Computed values

At the PBEsol+D3(BJ)-ATM level, orthorhombic calcium thiosilicate (001) in Fddd (11.2 Å thick) shows a theoretical min. direct gap of 2.635 eV. According to DFT-PBEsol, Li2BrI in Cm has an E_f of -1.51 eV per atom. At the MS-B86bl level, FePdAl2 in P4/mmm shows a N(E) within ~0.4 eV of E_F of 0.286 states/eV per atom. At the rVV10 level, As_S in tetragonal Al2CS in I-42d (1 out of 10) shows a net spin magnetization integrated over the cell of 1 Bohr magnetons and a maximum local spin moment of 0.228 Bohr magnetons. At the HSEsol level, orthorhombic SrNi2ZnF8 in Cmmm shows a maximum local spin moment of 1.800 Bohr magnetons. According to DFT-PBEsol, tetragonal ZrNb11Mo20 in I4/mmm has a N(E) within ~0.4 eV of E_F of 0.580 states/eV per atom. At the DFT-r2SCAN level, the (010) surface of InAlSe2 in C2/c (12.1 Å film) shows a specific surface energy of 0.23 J/m². According to r2SCAN+D3(BJ)-ATM, Ti_i (q = 0) in cubic Ba2ZrTiO6 in Fm-3m (30-atom host supercell) (remark: doubtful: the moment doesn't fit the electron count, so bands are partly filled on this k-mesh) has a net spin magnetization integrated over the cell of 1.592 Bohr magnetons and a maximum local spin moment of 0.403 Bohr magnetons. According to optPBE-vdW, Cu_Co (site 1 of 2) in orthorhombic Mn4RuCo3 in Pmmm (1 out of 12) (remark: doubtful: it includes the strain energy of another functional's geometry) has a substitutional energy of 0.78 eV. At the DFT-PBEsol level, monoclinic Pt5In in C2/m shows a N(E) within ~0.2 eV of E_F of 0.913 states/eV per atom. Measurements on undoped CdP2 (phase not stated) find a band gap of 1.93 eV (approximate). According to DFT-r2SCAN, Zn substituting for Cd in CdP2 in Pna21 (1 in 8) has a theoretical largest energy gap near the Fermi level of 1.569 eV and a theoretical HOMO-LUMO energy gap ΔE_HL of 1.569 eV. At the PET-MAD-S 1.6 (machine-learned potential) level, orthorhombic La3Al2Ga2 in Immm shows a K_0 of 49 GPa. At the DFT-PBEsol level, ScGeTe in P4/nmm shows an E_f of -0.87 eV per atom. When CaMoO4 (I41/a) is measured, the bulk modulus is 80.17 GPa (tetragonal, single crystal, 298 K, Hill average of single-crystal constants, adiabatic, ultrasonic pulse). At the DFT-r2SCAN level, scheelite-type calcium molybdenum oxide shows a K_0 of 85 GPa. At the DFT-PBEsol level, V_La (q = 0) in tetragonal LaFeSi3 in I4mm (vs. pure elements, 25 atoms/cell) shows a defect formation enthalpy ΔH_f of 4.94 eV. According to GFN1-xTB (tight binding), SnGe8Si3 in P3m1 has a theoretical HOMO-LUMO energy gap ΔE_HL of 0.000 eV.